First-principles data

At the PET-OMAD-S (machine-learned potential) level, NiPtIr2Si4 (space group Pm, monoclinic) (-2.4% biaxial strain in the (100) plane) shows a volume of 13.5 Å³/atom.